## gaseous HNSi, name: iminosilylene
G0W0@ωB97X-D3(BJ)//ωB97X-D3(BJ) results
remark: not checked against measurements
binding energy of the occupied level numbered 4 from the HOMO, degenerate sets counted once: 25.4 eV

## gas-phase reaction NbF5(PH3) → NbF5 + PH3
a collision-limit estimate on ωB97M-V//PBE0-D3(BJ) results
remark: not checked against measurements
upper limit of log10 k∞ (k∞ in s⁻¹) at 200 °C: 11.7
upper limit of log10 k∞ (k∞ in s⁻¹) at 300 °C: 12.6

## hydroxyl-covered monoclinic ZrO2(001) with a bridging OH density of 7.5 × 10¹⁴ cm⁻², Hf atom (in C6H17HfN2O; bonded to 2 N and O, and to 3 O of the surface) of the adsorbed product of the step O-Hf(NEtMe)3* + H2O → O-Hf(NEtMe)2(OH)* + HNEtMe (earlier: Hf(NEtMe)4 binds at O-H and loses NEtMe as HNEtMe), coverage 0.93 × 10¹⁴ cm⁻²
r2SCAN on r2SCAN+rVV10 geometries results
remark: the product may have lower forms
Bader charge on Hf in the ground state: 2.55 e
Bader charge on core-ionised Hf, counting the hole's positive charge: 2.61 e
ΔN_Bader of the adsorbate (core-hole state minus ground state, overestimates charge transfer): 0.31

## O-site vacancy at the (010)-plane 180° domain wall in Pca2₁ orthorhombic HfO2, with the tetragonal pattern kept and the polar layers in register, at -2% biaxial strain across the polar axis, charge 0, defect at (0.25, 0.75, 0.25) of the non-polar parent's cell, 3-fold O site, one defect per 52 Å² of wall
HSE06 on r2SCAN+rVV10 geometries results
remark: not checked against measurements
domain-wall binding energy of the defect (positive = bound): 0.073 eV
magnitude of the energy change of the defect from one domain to the other: 0.001 eV

## bare TiN(100), C atom (in C9H24N3Zr; bonded to 3 H and N; one of 3 alike) of the adsorbed product of the step Zr(NEtMe)4 → Zr(NEtMe)3* + NEtMe*, coverage 0.86 per nm²
r2SCAN+rVV10 results
remark: the product may have lower forms
minimum bond distance r_min(C–H): 1.09 Å
longest C–H bond length: 1.10 Å
bonded C–N distance: 1.46 Å
height above the topmost non-hydrogen atom of the adsorbate-free surface: 2.8 Å

## amorphous Ga-Zn oxide (Ga:Zn = 1:2), O atom (neighbours Zn at 1.85 Å (which has 3 O), Zn at 1.94 Å (4 O), Zn at 1.99 Å (5 O), Zn at 2.48 Å (5 O)), defect-free, quenched sample 4, 1 eV broadening, energy scale calibrated to ZnO's measured peak
r2SCAN with half a core hole results
remark: not checked against measurements; a learned potential made the glass
O K-edge XANES peak height (absolute cross section, peak 1 of 3): 1.15 Mb
O K-edge XAS peak cross-section (peak 2 of 3): 0.55 Mb
oxygen K-edge X-ray absorption cross section at peak 3 of 3: 0.82 Mb

## alpha-Al2O3, substitutional lanthanum impurity at the aluminum site complexed with a substitutional calcium impurity at the aluminum site (LaAl–CaAl), charge 0, spin 1/2, about C1 symmetry, nucleus: O with 4 Al at 1.85 to 1.99 Å, 2.58 Å from the atom with the most spin
r2SCAN on HSE06 geometries results
remark: in a test radical the isotropic part was over 25% off the all-electron value
¹⁷O hyperfine coupling (A_xx + A_yy + A_zz)/3: -4.03 MHz
anisotropic ¹⁷O hyperfine coupling constant b (A∥ = a + 2b): -4.81 MHz

## OH-containing amorphous SiO2 (OH/Si molar ratio 1/6, cell composition Si36O75H6), reaction Si-OH + H2S → Si-SH + H2O of one molecule with one Si-OH bond, for cleavage of one typical Si–O bond of length 1.62 Å, Si center bound to 4 O, departing O bound to 1 H and 1 Si, Si–O–H angle 114°
transition-state theory on r2SCAN+rVV10 results
remark: not checked against measurements; the glass is a bond-switching model; the highest of 2 saddles; no tunnelling or back reaction
log₁₀ A (pre-exponential factor A in s⁻¹, with zero-point correction, 25 °C): 10.9
log10 of the rate constant in s⁻¹ from the pre-reaction complex at 400 °C: -2.9
log10 of the number of reactions per bond per second at 400 °C when equilibrated with the gas at 1 bar: -7.2
log₁₀ A (pre-exponential factor A in s⁻¹, with zero-point correction, 400 °C): 11.5
log10 of the rate constant in s⁻¹ from the pre-reaction complex at 900 °C: 3.4
log10 of the number of reactions per bond per second at 900 °C when equilibrated with the gas at 1 bar: -2.1

## a Si dangling bond (backed by two Si and one Ge) near the interface of HfO2/SiO2 on Si0.75Ge0.25(001) strained to Si, 0.4 Å into the Si0.75Ge0.25 from interface 1, the upper (001) face of Si0.75Ge0.25 against SiO2, total charge 0, reaction: Si-H + H′2 → Si-H′ + HH′
r2SCAN meta-GGA results
remark: one path at one site in one model; the same calculation in HSE06 missed its lab check
ΔE_IS relative to a lone neutral passivated DB and H2 gas: -0.26 eV
final-state energy relative to the isolated neutral passivated site and gas-phase H2: 0.09 eV

## reaction of Rh(CH2CHCH2)3 with HBr to form Rh(CH2CHCH2)2Br and CH3CHCH2 in the gas phase
ωB97X-D3(BJ) results
entropy of reaction at 298 K and 1 bar: 55.5 J/(mol K)
reaction zero-point energy change ΔE_ZPE: 7.8 kJ/mol

## amorphous In-Ga-Zn oxide (In:Ga:Zn = 3:2:1), O atom (bonded to 3 In and 1 Zn; 2.48 Å from the defect) at an O vacancy (charge +2; the missing O was bonded to 1 In, 1 Ga and 2 Zn; nearest metals Ga at 2.3 Å, Zn at 2.3 Å, Zn at 2.5 Å, In at 2.6 Å and Zn at 3.1 Å)
HSE06 on r2SCAN geometries results
remark: such values missed their lab check; a learned potential made the glass
¹⁷O quadrupolar coupling constant C_Q: -2.07 MHz

## reaction NbCp(CO)4(g) + 10/3 SiH2I2(g) → NbSi2(s) + 5/3 CH3CCH(g) + 4/3 SiI2(g) + 4 CO(g) + 1/2 H2(g) + 4 HI(g)
r2SCAN+rVV10//rev-vdW-DF2 results
remark: this method missed its lab check, putting depositions too far uphill
electronic energy change of the reaction, ΔE: 9.27 eV
free energy change of the reaction at 200 °C, 1 bar of each gas: 3.94 eV
free energy change of the reaction at 300 °C, 1 bar of each gas: 2.92 eV
free energy change of the reaction at 400 °C, 1 bar of each gas: 1.91 eV

## near-interface V_O–N defect in the m-HfO2(001)/a-SiO2 stack, at a depth of 2.5 Å in monoclinic HfO2 from interface 1
HSE06 hybrid DFT results
remark: one site in one model
net spin polarization N↑ − N↓ in charge state +4: 1 μ_B
distance from the N atom to its nearest bonded neighbor, O, in the +4 charge state: 1.319 Å
intrinsic atomic orbital charge, N atom, q = +4: 0.09 e
Hirshfeld spin on the main spin-bearing atom, N, q = +4: 0.49 μ_B

## InGaZnO4 [P2/m], fluorine interstitial defect complexed with a substitutional lithium impurity at the zinc site (F_i–Li_Zn), Ga and Zn ordered in rows, charge +1, spin 3/2, about C1 symmetry, nucleus: O with 2 Ga at 1.85 to 2.10 Å, 3.9 Å from the atom with the most spin
PBEsol on HSE06 geometries results
¹⁷O hyperfine coupling (A_xx + A_yy + A_zz)/3: -8.49 MHz
anisotropic ¹⁷O hyperfine coupling constant b (A∥ = a + 2b): -21.6 MHz
¹⁷O quadrupolar coupling constant C_Q: -4.72 MHz
atomic spin population (Voronoi partitioning): 0.429 electrons

## gaseous TiF4(PMe3), name: tetrafluoro(trimethylphosphine)titanium
binary-encounter-Bethe (BEB) theory on G0W0 levels//ωB97X-D3(BJ) results
remark: not checked against measurements
10 eV total electron ionisation (EI) cross-section: 0.00562 Å²
12 eV total electron ionisation (EI) cross-section: 0.258 Å²
15 eV total electron ionisation (EI) cross-section: 1.11 Å²
20 eV total electron ionisation (EI) cross-section: 5.18 Å²
30 eV total electron ionisation (EI) cross-section: 11.7 Å²
50 eV total electron ionisation (EI) cross-section: 17.8 Å²

## Sn in place of one Si atom 5.6 Å below the Si-terminated ZrSi2(021) surface, axes c < a < b
BEEF-vdW on rescaled rev-vdW-DF2 geometries results
remark: the same calculation in rev-vdW-DF2 missed its lab check on pure metals
energy to substitute tin for silicon, with solid α-tin and solid silicon as reservoirs: 1.48 eV

## the aqueous cleavage of the Si-O bond of Si(OSiH3)(OH)2-OSiH3 (a cluster model of SiO2) by OH⁻, 2 further explicit waters, etchant at 1 mol/L, associative path
ωB97M-V/C-PCM//B3LYP-D4 results
remark: this method missed its lab check
reactant-complex free energy at 25 °C, referenced to the free reactants: -32.1 kJ/mol
Gibbs free energy of the first transition state (Si-O bond formation and H transfer) relative to the separated reactants at 25 °C: 18.1 kJ/mol
ΔG of the adduct intermediate with respect to the separate reactants at 25 °C: -19.5 kJ/mol
G_rel(TS2) at 25 °C (Si–O bond rupture, isolated reactants = 0): 10.1 kJ/mol
ΔG(separated reactants → product complex) at 25 °C: -36.3 kJ/mol

## Mo growth on the Mo(110) surface by thermal ALD with Mo(η6-toluene)2/HCOOH cycles, doses: 10 Pa for 2 s then 100 Pa for 10 s, with 5 s purges
a mean-field microkinetic model on rev-vdW-DF2 (worse than guessing on published processes) results
remark: this model missed its lab check; the model has no sink for the precursor's carbon, so any that stays limits growth; saturation is unsure, as dense layers rebuild the surface; self-limited growth
net number of Mo atoms deposited per unit area per cycle at 400 °C: 1.0 atoms/nm²

## amorphous Al2O3 on amorphous InGaZn4O7, O atom (bonded to 1 Al at 1.91 Å, 1 Zn at 2.05 Å and 2 In at 2.17 to 2.28 Å; 2.5 Å from the defect's centre; 0.5 Å into the amorphous InGaZn4O7 from the interface) at interstitial O (charge -2; 0.6 Å into the amorphous Al2O3 from the interface) in a stack
HSE06 hybrid DFT results
remark: one small model of the interface; includes a wider rearrangement of the stack
ground-state IAO charge of O: -0.94 e

## Al/Mo-codoped HfO2 in the antipolar Pbca phase, 6.25 cation% Al and 3.12 cation% Mo, fully relaxed, single Hf29Al2MoO64 SQS
HSE06 on r2SCAN+rVV10 geometries results
remark: not checked against measurements
highest occupied energy level vs. that of the polar Pca2_1 polymorph, aligned on the anions: -0.10 eV
conduction-band-minimum shift from the polar Pca21 phase's value, anion-aligned: 0.00 eV

## clean (110) facet of RuAl, ordered monolayer of the amine C10H6F17N (R-NH2 → RNH2*, R = 1H,1H,2H,2H-perfluorodecyl), coverage 2.28 molecules nm⁻², 2 per surface cell
rev-vdW-DF2 results
remark: r2SCAN+rVV10's magnetism here may be an artefact
no. of gauche bonds in tails: 0 per cell
average number of bonds to the surface: 1 per molecule
average distance from the adsorbate's N to the surface Ru atoms it is bonded to: 2.25 Å

## wurtzite GaN [P63mc], B on Ga's site next to Be on Ga's site, charge 0, spin 1/2, about Cs symmetry, nucleus: Ga with 4 N at 1.94 to 2.00 Å, 2.81 Å from the atom with the most spin
PBEsol on HSE06 geometries results
nuclear quadrupole coupling constant (NQCC) of gallium-69: -7.61 MHz
atomic spin population (Voronoi partitioning): -0.001 electrons

## In-Ga-Zn oxide (amorphous, 1:3:2 metal atomic ratio), O atom (of a hydroxyl; neighbours Zn at 2.04 Å (which has 4 O), Ga at 2.13 Å (6 O), In at 2.47 Å (5 O); H at 0.971 Å; 0.97 Å from the defect) at interstitial H (charge -1; as a hydroxyl; nearest metals Zn at 2.4 Å, Ga at 2.4 Å, In at 2.7 Å, Zn at 2.8 Å and Zn at 2.8 Å)
LAK ΔSCF on r2SCAN geometries results
remark: a learned potential made the glass; metals trap two of the electrons, and in HSE06 such forms are almost never as stable as charge +1; without the cell's charged background, about 0.2 eV higher per unit of positive charge
core-electron binding energy shift ΔCEBE of O 1s from the O mean in the defect-free film: 1.26 eV

## Pb2ZrTiO6 [R3m], interstitial Cr
DD-RSH-CAM results
d_NN(Cr–O) at q = +1: 1.98 Å
d_NN(Cr–O) at q = 0: 1.99 Å

## single Mn adatom at a densely packed step edge of Ta(110)
transition-state theory on r2SCAN+rVV10 with PBEsol's prefactor results
remark: this method missed its lab check on barriers; functionals disagree on its spin; the slab's magnetism may be an artefact; the prefactor is assumed, and may be tenfold off
exchange rate per path for step descent at 25 °C: 0.033 s⁻¹
exchange rate per path for step descent at 100 °C: 20 s⁻¹
exchange rate per path for step descent at 250 °C: 30000 s⁻¹
exchange rate per path for step descent at 400 °C: 1.8e+06 s⁻¹

## α-quartz SiO2(0001) with a geminal silanol density of 9.7 nm⁻², band of the bend of OH bonded to Hf and Si (one mode per cell) at the reacting site after the step O-H* + HfCl4 → O-HfCl3* + HCl, cell area 1.4 nm²
DFT (PBEsol) results
remark: not checked against measurements; the product may have lower forms
infrared intensity per cell for polarization perpendicular to the surface: 42 km/mol

## (Ba, Nb) co-doped monoclinic Hf0.5Zr0.5O2 (P21/c) with 6.25% Ba and 12.5% Nb on the cation sites, fully relaxed, single Hf13Zr13Nb4Ba2O64 SQS
r2SCAN+rVV10 results
remark: not checked against measurements; the monoclinic phase is strongly distorted
K_VRH: 186 GPa
G_H: 74 GPa

## ZB InP, substitutional copper impurity at the indium site (CuIn), total magnetic moment 1 μB for q = -1 and 0 μB for q = -2
r2SCAN + one-dimensional multiphonon theory with HSE06 coupling results
remark: from an extrapolated curve; other routes probably dominate; such values missed their lab check badly, and real capture can be far faster
direct multiphonon-emission cross section for valence-band hole capture at 300 K, q = -2: 2.1e-19 cm²

## bond scission in Si3H8* to give SiH3SiH2* and SiH3* on Si-terminated CoSi2(111) with a pre-existing Cl adlayer of 9.0 atoms per nm², surface cell area 1.12 nm²
harmonic transition-state theory on RPBE//rev-vdW-DF2 results
remark: the surface itself rearranges; may include a further rebuilding of the surface; only an estimate, as no saddle converged
log10 of the reactive uptake coefficient at 300 °C, excluding site blocking by the layer: -42.4

## gaseous CoCp(CO)(NCMe), name: (acetonitrile)(carbonyl)(cyclopentadienyl)cobalt
binary-encounter-Bethe (BEB) theory on G0W0 levels//ωB97X-D3(BJ) results
remark: not checked against measurements; a ground state's spin is unsure
total electron ionization (EI) cross-section maximum: 27.3 Å²
peak position of the electron-impact ionization cross section: 83 eV

## beta-Ga2O3 [C2/m], substitutional cerium impurity at the gallium site (CeGa), octahedrally coordinated Ga site, q = +1, defect density 1e20 cm⁻³, without phonon-carrier scattering
HSE06 (partly with r2SCAN force constants) + T-matrix and Boltzmann transport results
remark: the same calculation in r2SCAN missed its lab check on dopants that give free carriers; the defect's scattering is probably a little low; the longest shear waves are probably too slow
average inverse phonon lifetime due to defects at 1 THz: 0.85 ns⁻¹

## gas-phase oxidative addition Ru(chd)(CO)2 + HF → RuH(chd)F(CO)2, chd: 1,3-cyclohexadiene
PBE0-D3(BJ)//ωB97X-D3(BJ) results
remark: the same calculation in ωB97M-V missed its lab check on activation energies
ΔH‡(298 K) relative to separated reactants on the singlet surface: 86.6 kJ/mol